| Compound | Space group | System | Theory | Remark | Result |
|---|---|---|---|---|---|
| elemental silicon | - | Au_Si–Mn_i center, N↑ − N↓ equivalent to 3 μB at q = +1 and 4 μB at q = 0 | HSE | may be a broken-symmetry spin state; from an extrapolated curve; such barriers missed their lab check, and real ones can be far lower | E_b,n (classical, CC diagram, q = +1 before capture) 0.96 eV; classical barrier to hole trapping by the defect in charge state 0, from configuration-coordinate curves 0.38 eV |
| quartz (silicon(IV) oxide) | P3221, no. 154 | As_Si–Zr_Si center, N↑ − N↓ equivalent to 1 μB at q = 0 and 0 μB at q = -1 | HISS | one charge is never the lowest (negative U) | mass-weighted lattice relaxation ΔQ between the 0 and -1 charge states 6.21 amu^½ Å; largest single-atom relaxation between charge states 0 and -1 0.33 Å |
| Ni2Al3 | P-3m1 | D513 structure, in shear on (10-11) along [-12-10], other stresses relaxed | RPBE | not checked against measurements; the indices depend on the axes' setting, which may be turned 180° about c from the usual one | engineering shear strain at peak shear stress 26.2 % |
| α-AlF3 (01-12) surface with one additional AlF3 unit on it | - | reaction Al(OiPr)2* + F* → AlF(OiPr)2(g) at the added Al atom (originally bonded to 5 F), lateral cell area of 1.92 nm² | ωB97M-V//r2SCAN+rVV10 | not checked against measurements | desorption energy (E_des) of the etch product 4.63 eV |
| clean Ta(110) | - | C atom (bonded to 3 H and N; one of 6 alike) of intact adsorbed HfCp(NMe2)3, at a coverage of 0.81/nm² | r2SCAN ΔSCF on r2SCAN+rVV10 geometries | not checked against measurements; partly dissociated, with a bond stretched by over 18% | E_B(C 1s) + Φ(adsorbate-free surface) − E_B(C 1s, C bonded to 3 H and N in gas-phase HfCp(NMe2)3) -0.13 eV; initial-state part of the C 1s shift (relative to C bonded to 3 H and N in gaseous HfCp(NMe2)3, after adding the adsorbate-free surface's work function) 2.01 eV; final-state (screening) part of the C 1s shift (relative to C bonded to 3 H and N in gaseous HfCp(NMe2)3, after adding the adsorbate-free surface's work function) -2.14 eV |
| dissociation of adsorbed NH3 into adsorbed NH2 and H on PF3-precovered Rh(111) (3.0 PF3 per nm²) | - | simulation cell of 1.01 nm² in the surface plane | optB88-vdW//rev-vdW-DF2 | the same calculation in rev-vdW-DF2 missed its lab check on clean surfaces' barriers | activation barrier relative to the adsorbed reactant 1.46 eV; reverse activation barrier from the separately adsorbed products 1.18 eV; transition-state destabilization relative to the clean surface, both energies referenced to the gas (positive = less stable) -0.12 eV |
| O-deficient site (V_O) with 2 H added, close to the a-HfO2/a-SiO2 interface | - | 1.5 Å from interface 1 on the amorphous SiO2 side | HSE | one site in one model; the passivant doesn't stay bonded at the defect; includes a wider rearrangement of the stack; an unsure charge correction; its depth differs with its charge; this method missed its lab check | (+4/+2) charge transition level above the a-HfO2 VBM 2.51 eV |
| splitting of CH2CH* into CH2* + CH* on the mixed hafnium/nitrogen-terminated HfN(100) surface | - | - | r2SCAN+rVV10//rev-vdW-DF2 | not checked against measurements | reaction energy relative to isolated adsorbed species, without coadsorbate interactions 0.93 eV |
| amorphous Ga-Zn oxide (Ga:Zn = 1:1) | - | Zn atom (bonded to 3 O and 1 H; to 4 O without the defect; 2.05 Å from the defect) at an O vacancy holding two H (charge +2; as one H on metal and a hydroxyl; the missing O was bonded to 1 Ga and 2 Zn; nearest metals Ga at 1.7 Å, Zn at 2.1 Å, Zn at 2.1 Å, Zn at 2.9 Å and Zn at 3.8 Å) | r²SCAN | not checked against measurements; a learned potential made the glass; without the cell's charged background, about 0.2 eV higher per unit of positive charge; with the core hole its sign may differ | initial-state Zn 1s core-level shift (CLS) from the mean Zn binding energy in the defect-free film 0.60 eV; Zn 1s BE shift (initial state only, same atom, defective minus pristine) 1.41 eV |
| slab of Pca2_1 Hf0.5Zr0.5O2(001) in contact on both sides with the Si face of short-circuited CoSi2(001) electrodes | - | 8 cation planes thick, ordered alloy, fluorite-type CoSi2 strained to fit the film, abrupt single-domain model, polarization counted from cubic fluorite, with 1/2 O removed for each outermost cation at its top interface, polarized away from the top interface, planes counted from the interface that the polarization points away from | r2SCAN+rVV10 | not checked against measurements; the electrode is strained by up to 5.1% | electronic density of states D(E_F) in cation layer 7 0.0048 per eV per cation; electronic density of states D(E_F) in cation layer 8 0.14 per eV per cation |
| Mg3CdTe4 | P-43m | interstitial W, an ordered alloy, with the pure elements as reservoirs | r2SCAN+rVV10 with HSE06 band edges | a lower state may be missing; not checked against measurements | formation energy ΔE_f with the Fermi level at the center of the bandgap 5.58 eV; equilibrium charge state for a mid-gap Fermi level 2 e |
| zinc-blende CdS | F-43m | Ba on Cd's site | r2SCAN with HSE06 band edges + a polaron self-interaction correction | may be too deep; a charge may not be stable | (1+/0) thermodynamic transition level above the valence band edge 0.11 eV; (1+/0) thermodynamic transition level below the conduction band edge 2.00 eV |